First-principles data

When tetragonal MnInOsO₆ (manganese indium osmium oxide) [P-42₁m] is calculated with the learned potential PET-OMATPES, at its own relaxed structure and not DFT's, the volume V after geometry optimisation with a machine-learned force field is 10.94 Å3/atom, the MLIP formation energy (MLIP-relaxed structures) is -1.513 eV atom⁻¹ and the MLIP energy above competing phases (MLIP-relaxed structures) is 57 meV per atom.
When cubic CuCrO₃ (copper chromium oxide) [Im-3] is calculated with the learned potential PET-OMATPES, at its own relaxed structure and not DFT's, the volume V after geometry optimisation with a machine-learned force field is 9.26 Å3/atom, the MLIP formation energy (MLIP-relaxed structures) is -1.553 eV atom⁻¹ and the MLIP energy above competing phases (MLIP-relaxed structures) is 86 meV per atom.
When trigonal K-Sm-Zn compound K₄SmZn₃ [P-3m1] is calculated with the learned potential PET-OMat, at its own relaxed structure and not DFT's, the volume V after geometry optimisation with a machine-learned force field is 44.47 Å3/atom, the MLIP formation energy (MLIP-relaxed structures) is -0.140 eV atom⁻¹ and the MLIP energy above competing phases (MLIP-relaxed structures) is 38 meV per atom.
When Tl2PtI4 [P21/c] is calculated with the learned potential PET-MAD, at its own relaxed structure and not DFT's, the volume V after geometry optimisation with a machine-learned force field is 37.88 Å3/atom, the MLIP formation energy (MLIP-relaxed structures) is -0.518 eV atom⁻¹ and the MLIP energy above competing phases (MLIP-relaxed structures) is 10 meV per atom.
When monoclinic CuH₂F₄ [P2₁/c] is calculated with the learned potential PET-MAD, at its own relaxed structure and not DFT's, the volume V after geometry optimisation with a machine-learned force field is 9.23 Å3/atom, the MLIP formation energy (MLIP-relaxed structures) is -1.629 eV atom⁻¹ and the MLIP energy above competing phases (MLIP-relaxed structures) is 45 meV per atom.
When rhombohedral YFe₃O₆ (yttrium iron oxide) [R3] is calculated with the learned potential PET-OMATPES, at its own relaxed structure and not DFT's, the volume V after geometry optimisation with a machine-learned force field is 11.07 Å3/atom, the MLIP formation energy (MLIP-relaxed structures) is -2.090 eV atom⁻¹ and the MLIP energy above competing phases (MLIP-relaxed structures) is 64 meV per atom.
We ran the learned potential PET-MAD, at its own relaxed structure and not DFT's on rhombohedral Bi₇O₁₂ (bismuth oxide) [R-3] and found that its volume V after geometry optimisation with a machine-learned force field is 15.81 Å3/atom, its MLIP formation energy (MLIP-relaxed structures) is -1.176 eV atom⁻¹ and its MLIP energy above competing phases (MLIP-relaxed structures) is 30 meV per atom.
We ran the learned potential PET-MAD, at its own relaxed structure and not DFT's on tetragonal Hf₂Os₂SiH₅ [I4mm] and found that its volume V after geometry optimisation with a machine-learned force field is 9.29 Å3/atom, its MLIP formation energy (MLIP-relaxed structures) is -0.300 eV atom⁻¹ and its MLIP energy above competing phases (MLIP-relaxed structures) is 146 meV per atom.
When tetragonal Cu₂Te (copper telluride) [P4/nmm] is calculated with the learned potential PET-MAD, at its own relaxed structure and not DFT's, the volume V after geometry optimisation with a machine-learned force field is 17.32 Å3/atom, the MLIP formation energy (MLIP-relaxed structures) is 0.042 eV atom⁻¹ and the MLIP energy above competing phases (MLIP-relaxed structures) is 114 meV per atom. In the lab, Cu2Te (phase not stated) shows a formation enthalpy of -10 kcal/mol (298 K).
We ran the learned potential PET-MAD, at its own relaxed structure and not DFT's on rhombohedral Sr-Pt-Cu compound Sr₂Pt₉Cu₈ [R-3m] and found that its volume V after geometry optimisation with a machine-learned force field is 16.16 Å3/atom, its MLIP formation energy (MLIP-relaxed structures) is -0.340 eV atom⁻¹ and its MLIP energy above competing phases (MLIP-relaxed structures) is 85 meV per atom.
When orthorhombic ZnAuTaTe₄ (zinc gold tantalum telluride) [I222] is calculated with the learned potential PET-MAD, at its own relaxed structure and not DFT's, the volume V after geometry optimisation with a machine-learned force field is 32.67 Å3/atom, the MLIP formation energy (MLIP-relaxed structures) is -0.342 eV atom⁻¹ and the MLIP energy above competing phases (MLIP-relaxed structures) is 55 meV per atom.
When orthorhombic Cs₂RbLiF₄ (cesium rubidium lithium fluoride) [Pmc2₁] is calculated with the learned potential PET-MAD, at its own relaxed structure and not DFT's, the volume V after geometry optimisation with a machine-learned force field is 22.36 Å3/atom, the MLIP formation energy (MLIP-relaxed structures) is -2.908 eV atom⁻¹ and the MLIP energy above competing phases (MLIP-relaxed structures) is 52 meV per atom.